First-principles data

Co18H24Nd13 [P4/mmm, No. 123] by DFT-r2SCAN → heat of formation -0.4 eV atom⁻¹
Nb2VO3 [P4/mmm] by DFT-r2SCAN → heat of formation -2.2 eV atom⁻¹
GeLaNbSe5 [P1, No. 1] by r2SCAN+rVV10 → heat of formation -1.2 eV atom⁻¹
LaN5Th4 [I4/m, No. 87] by DFT-r2SCAN → heat of formation -1.7 eV atom⁻¹
GeN3Ta [R-3, No. 148] by DFT-r2SCAN → heat of formation -0.5 eV atom⁻¹
Ca4Fe2GaMn2O24Y4Zr3 [Cc, No. 9] by DFT-r2SCAN → heat of formation -3.1 eV atom⁻¹
La2Fe2GaGe3 [P1] by DFT-r2SCAN → heat of formation -0.6 eV atom⁻¹
B2BiSe6 [P-1, No. 2] by r2SCAN+rVV10 → heat of formation -0.2 eV atom⁻¹
CuO20V8 [P-1, No. 2] by DFT-r2SCAN → heat of formation -2.4 eV atom⁻¹
Ge7Zr [Cmcm, No. 63] by DFT-r2SCAN → heat of formation -0.1 eV atom⁻¹
As2Se3Si3 [P2/c, No. 13] by r2SCAN+rVV10 → heat of formation -0.3 eV atom⁻¹
Cu3InO3 [Pnna, No. 52] by r2SCAN+rVV10 → heat of formation -0.9 eV atom⁻¹